At the rVV10 level, ottemannite ditin trisulfide (ε<sub>biax</sub> = -1% in the (001) plane) (remark: without LO-TO splitting) shows a top optical phonon of 295 cm-1.
According to DFT-PBEsol, KScTe<sub>2</sub> (potassium scandium telluride) [P6<sub>3</sub>/mmc] (remark: without LO-TO splitting) has a top optical phonon of 247 cm-1.
At the PBEsol+D3(BJ) level, Cd<sub>2</sub>ZnSSe<sub>2</sub> [P3m1] (remark: without LO-TO splitting) shows a top optical phonon of 323 cm-1.
According to Stillinger-Weber (force field), ordered Cd<sub>0.4</sub>Hg<sub>0.6</sub>Te [R3m] (ε<sub>biax</sub> = -3% in the (0001) plane) (remark: without LO-TO splitting) has a top optical phonon of 203 cm-1.